Compound, Symmetry, System, Theory, Remark, Result
Ge₇C, P4̄3m, -, PBEsol, -, mean density of states in a window of roughly ±0.2 eV centred on EF 0.098 states/eV per atom
ordered HgS₀.₆Te₀.₄, I4/mmm, -, r²SCAN, -, mean density of states in a window of roughly ±0.2 eV centred on EF 0.373 states/eV per atom
FeCoPd2, Cmmm, -, PBEsol, -, mean density of states in a window of roughly ±0.2 eV centred on EF 0.947 states/eV per atom; ⟨vF⟩ 2.932 10⁵ m/s; spin polarization near the Fermi level -68.86 %; largest on-site spin moment 3.095 μB
Ga₃AlN₂P₂, Cm, "-2.4% strain along the [010] axis, no transverse cell relaxation", r²SCAN, -, mean density of states in a window of roughly ±0.2 eV centred on EF 0.029 states/eV per atom; E(ε) − E(0) 6.978 meV atom⁻¹; axial stress under uniaxial loading (tensile positive) -6.129 GPa
HfZrCN, P2₁/m, applied [100]–[010] shear of +2.25%, PBEsol, -, mean density of states in a window of roughly ±0.2 eV centred on EF 0.256 states/eV per atom; E(ε) − E(0) 3.558 meV atom⁻¹; shearing stress 4.214 GPa
CuAlO₂, P4mm, -, r²SCAN, -, mean density of states in a window of roughly ±0.2 eV centred on EF 0.211 states/eV per atom; ⟨vF⟩ 1.664 10⁵ m/s
Zr₃Mo₃Bi₂, R32, "biaxial ε∥ = -2%, (0001) plane", PBE, doubtful, mean density of states in a window of roughly ±0.2 eV centred on EF 0.597 states/eV per atom
Ga3Pb2S2, R-3m, -, LDA, -, mean density of states in a window of roughly ±0.2 eV centred on EF 0.530 states/eV per atom; elastic stiffness c11 55.73 GPa; elastic stiffness c12 77.05 GPa; elastic stiffness c13 44.45 GPa; elastic stiffness c33 104.7 GPa; elastic stiffness c44 11.09 GPa